Simulation summary

Calculations on one N2 molecule in Si₂₂C₂₂O₃₃H₆₆ model of organosilicate glass (SiCOH) with a methyl-to-silicon ratio of 1 (diffusion bottleneck in a single cell, its center 1.81 Å from the closest atom of the guest-free glass, closest contact d(N–H) = 2.46 Å) with r²SCAN+rVV10 (remark: the glass is a bond-switching model; one of the path's saddles is unconfirmed, so the barrier may be too low) yield a distance covered in the barrier-crossing hop of 3.2 Å, a largest net host-atom displacement for the hop across the barrier of 2.8 Å, a single-hop migration barrier from the shallower site (coarser settings) of 0.09 eV and an activation energy for that single hop out of the deeper well (coarser computational settings) of 0.15 eV.
Calculations on one HCl molecule in hydrogenated a-SiCN containing 39 atom % H (Si₃₆N₂₂C₂₈H₅₄ supercell) (at the bottleneck of a single glass model, ring made of 13 Si, 10 C and 3 N, centered 1.73 Å from the nearest atom of the undeformed glass, closest gas–glass pair H–H at 1.98 Å) with r²SCAN+rVV10 (remark: the glass is a bond-switching model; for the intact gas, which may also react with the glass) yield a distance covered in the barrier-crossing hop of 5.6 Å, a largest net host-atom displacement for the hop across the barrier of 0.2 Å, a single-hop migration barrier from the shallower site (coarser settings) of 0.93 eV and an activation energy for that single hop out of the deeper well (coarser computational settings) of 1.04 eV.
Calculations on one H2 molecule in hydrogen-free a-SiOC containing 9 at.% carbon (Si₄₂C₁₀O₆₄ cell) (at the migration bottleneck of one glass model, inside a ring with 6 Si, 1 C and 5 O members, centred 1.72 Å from the nearest atom before gas insertion, tightest contact 2.18 Å from guest H to host O) with r²SCAN+rVV10 (remark: the glass is a bond-switching model) yield a distance covered in the barrier-crossing hop of 7.5 Å, a largest net host-atom displacement for the hop across the barrier of 0.0 Å, a single-hop migration barrier from the shallower site (coarser settings) of 1.12 eV and an activation energy for that single hop out of the deeper well (coarser computational settings) of 1.13 eV.
Calculations on one NO molecule in non-crystalline SiO₂ (at the migration bottleneck of one glass model, inside a ring with 7 Si and 7 O members, centred 2.07 Å from the nearest atom before gas insertion, tightest contact 2.58 Å from guest N to host O) with r²SCAN+rVV10 (remark: a learned potential made the glass; the search can miss sites where the gas takes an electron or reacts) yield a distance covered in the barrier-crossing hop of 4.7 Å, a largest net host-atom displacement for the hop across the barrier of 0.3 Å, a single-hop migration barrier from the shallower site (coarser settings) of 0.43 eV and an activation energy for that single hop out of the deeper well (coarser computational settings) of 0.70 eV.
Calculations on one CH4 molecule in amorphous SiO2 with one OH group to six Si (modelled as Si36O75H6) (at one cell's bottleneck, centred 0.54 Å from the nearest atom of the undisturbed glass, closest contact H to O 2.27 Å) with r²SCAN+rVV10 (remark: the glass is a bond-switching model) yield a distance covered in the barrier-crossing hop of 2.8 Å, a largest net host-atom displacement for the hop across the barrier of 0.4 Å, a single-hop migration barrier from the shallower site (coarser settings) of 0.03 eV and an activation energy for that single hop out of the deeper well (coarser computational settings) of 0.42 eV.
Calculations on one H2O molecule in non-crystalline Si₄O₅N₂ (at the migration bottleneck of one glass model, inside a ring with 6 Si, 1 N and 5 O members, centred 1.91 Å from the nearest atom before gas insertion, tightest contact 1.88 Å from guest H to host O) with r²SCAN+rVV10 (remark: a learned potential made the glass; for the intact gas, which may also react with the glass) yield a distance covered in the barrier-crossing hop of 4.5 Å, a largest net host-atom displacement for the hop across the barrier of 0.2 Å, a single-hop migration barrier from the shallower site (coarser settings) of 1.11 eV and an activation energy for that single hop out of the deeper well (coarser computational settings) of 1.12 eV.
With r²SCAN+rVV10, we obtain for one CH4 molecule in amorphous SiBCN with 8% H (modelled as Si28B24N54C8H10) (at one cell's bottleneck, in a ring of 4 Si, 3 B and 7 N atoms, centred 1.54 Å from the nearest atom of the undisturbed glass, closest contact H to B 1.56 Å) (remark: the glass is a bond-switching model; for the intact gas, which may also react with the glass) a distance covered in the barrier-crossing hop of 6.6 Å, a largest net host-atom displacement for the hop across the barrier of 0.6 Å, a single-hop migration barrier from the shallower site (coarser settings) of 3.08 eV and an activation energy for that single hop out of the deeper well (coarser computational settings) of 3.57 eV.
With r²SCAN+rVV10, we obtain for one N2 molecule in organosilicate glass (SiCOH) with CH3/Si = 2/3 (Si₂₇C₁₈O₄₅H₅₄ model) (diffusion bottleneck in a single cell, its center 1.83 Å from the closest atom of the guest-free glass, closest contact d(N–H) = 2.52 Å) (remark: the glass is a bond-switching model; one of the path's saddles is unconfirmed, so the barrier may be too low; the top is approximate, as no saddle converged) a distance covered in the barrier-crossing hop of 6.7 Å, a largest net host-atom displacement for the hop across the barrier of 0.8 Å, a single-hop migration barrier from the shallower site (coarser settings) of 0.38 eV and an activation energy for that single hop out of the deeper well (coarser computational settings) of 0.50 eV.
Calculations on one HCl molecule in borophosphosilicate glass with three B and two P to 14 Si (modelled as Si28B6P4O75) (at one cell's bottleneck, in a ring of 5 Si, 1 B, 1 P and 7 O atoms, centred 2.22 Å from the nearest atom of the undisturbed glass, closest contact H to O 2.19 Å) with r²SCAN+rVV10 (remark: the glass is a bond-switching model; for the intact gas, which may also react with the glass) yield a distance covered in the barrier-crossing hop of 6.7 Å, a largest net host-atom displacement for the hop across the barrier of 0.3 Å, a single-hop migration barrier from the shallower site (coarser settings) of 1.20 eV and an activation energy for that single hop out of the deeper well (coarser computational settings) of 1.46 eV.
With r²SCAN+rVV10, we obtain for one He atom in non-crystalline Ga₂O₃ (at the migration bottleneck of one glass model, inside a ring with 4 Ga and 4 O members, centred 1.83 Å from the nearest atom before gas insertion, tightest contact 2.00 Å from guest He to host O) (remark: a learned potential made the glass) a distance covered in the barrier-crossing hop of 4.1 Å, a largest net host-atom displacement for the hop across the barrier of 0.2 Å, a single-hop migration barrier from the shallower site (coarser settings) of 0.92 eV and an activation energy for that single hop out of the deeper well (coarser computational settings) of 0.97 eV.
Calculations on one Ne atom in bridged organosilica glass (SiCOH) with 25% CH₂ and 75% O bridges (simulated as Si₃₂C₁₆O₄₈H₃₂) (bottleneck in one cell, ring of 8 Si + 2 C + 6 O, center 2.15 Å from the closest atom of the pristine glass, closest contact d(Ne–H) = 2.24 Å) with r²SCAN+rVV10 (remark: the glass is a bond-switching model) yield a distance covered in the barrier-crossing hop of 5.4 Å, a largest net host-atom displacement for the hop across the barrier of 0.1 Å, a single-hop migration barrier from the shallower site (coarser settings) of 0.41 eV and an activation energy for that single hop out of the deeper well (coarser computational settings) of 0.43 eV.
Calculations on one Ar atom in hydrogenated amorphous silicon carbide (SiC:H) with 42% H (modelled as Si40C44H60) (at one cell's bottleneck, centred 0.98 Å from the nearest atom of the undisturbed glass, closest contact Ar to H 2.23 Å) with r²SCAN+rVV10 (remark: the glass is a bond-switching model; the top is approximate, as no saddle converged) yield a distance covered in the barrier-crossing hop of 6.7 Å, a largest net host-atom displacement for the hop across the barrier of 0.6 Å, a single-hop migration barrier from the shallower site (coarser settings) of 1.43 eV and an activation energy for that single hop out of the deeper well (coarser computational settings) of 2.51 eV.
Calculations on one H2O molecule in hydrogenated amorphous silicon nitride (SiN:H) with 20% H (modelled as Si44N62H26) (at one cell's bottleneck, centred 0.62 Å from the nearest atom of the undisturbed glass, closest contact H to H 1.40 Å) with r²SCAN+rVV10 (remark: the glass is a bond-switching model; for the intact gas, which may also react with the glass) yield a distance covered in the barrier-crossing hop of 2.8 Å, a largest net host-atom displacement for the hop across the barrier of 1.8 Å, a single-hop migration barrier from the shallower site (coarser settings) of 0.10 eV and an activation energy for that single hop out of the deeper well (coarser computational settings) of 2.33 eV.